Simulation summary

Ba3BiFe2O8 (space group P-3m1) by r2SCAN+U -> elastic constant (C11) 131 GPa, elastic constant (C12) 57.1 GPa, elastic constant (C13) 52.6 GPa, elastic constant (C33) 197 GPa, elastic constant (C44) 31.1 GPa, elastic constant (C14) -5.4 GPa
K2ThSnTe4 (space group P2/m) by r2SCAN+rVV10 -> elastic constant (C46) 9.9 GPa
AgBi(SO4)2 (space group R-3) by r²SCAN -> elastic constant (C15) -1.9 GPa
Ba4Mn3O7(BO3) (space group Amm2) by r2SCAN+U -> elastic constant (C11) 227 GPa, elastic constant (C12) 77.7 GPa, elastic constant (C13) 88.3 GPa, elastic constant (C22) 164 GPa, elastic constant (C23) 74.8 GPa, elastic constant (C33) 199 GPa
Zr2RhAu (space group Amm2) by r²SCAN -> elastic constant (C11) 233 GPa, elastic constant (C12) 153 GPa, elastic constant (C13) 132 GPa, elastic constant (C22) 176 GPa, elastic constant (C23) 106 GPa, elastic constant (C33) 249 GPa
Rb6OBr4 (space group R-3c) by r2SCAN+rVV10 -> elastic constant (C11) 23.5 GPa, elastic constant (C12) 9.0 GPa, elastic constant (C13) 9.7 GPa, elastic constant (C33) 34.0 GPa, elastic constant (C44) 10.6 GPa, elastic constant (C14) -0.9 GPa
Ba2ZnIn2 (space group C2/m) by r²SCAN -> elastic constant (C11) 47.6 GPa, elastic constant (C12) 20.5 GPa, elastic constant (C13) 12.9 GPa, elastic constant (C22) 47.0 GPa, elastic constant (C23) 16.9 GPa, elastic constant (C33) 52.9 GPa
Fe2GeP (space group P21/c) by r²SCAN -> elastic constant (C44) 118 GPa, elastic constant (C55) 122 GPa, elastic constant (C66) 90.3 GPa, elastic constant (C15) 4.4 GPa, elastic constant (C25) 10.8 GPa, elastic constant (C35) 1.1 GPa
Ti6TaAl5 (space group Cmmm) by r²SCAN -> elastic constant (C11) 240 GPa, elastic constant (C12) 35.3 GPa, elastic constant (C13) 116 GPa, elastic constant (C22) 240 GPa, elastic constant (C23) 110 GPa, elastic constant (C33) 146 GPa
La6ZnSn2 (space group P-62m) by r²SCAN -> elastic constant (C11) 70.1 GPa, elastic constant (C12) 26.1 GPa, elastic constant (C13) 34.5 GPa, elastic constant (C33) 76.7 GPa, elastic constant (C44) 26.2 GPa
Sc2TeSe2 (space group Immm) by r2SCAN+rVV10 -> elastic constant (C44) 19.6 GPa, elastic constant (C55) 40.4 GPa, elastic constant (C66) 31.7 GPa
C20H32Cl9In3P4 (space group P1) by r2SCAN+rVV10 -> elastic constant (C11) 18.6 GPa, elastic constant (C12) 5.9 GPa, elastic constant (C13) 7.5 GPa, elastic constant (C22) 22.9 GPa, elastic constant (C23) 6.2 GPa, elastic constant (C33) 14.1 GPa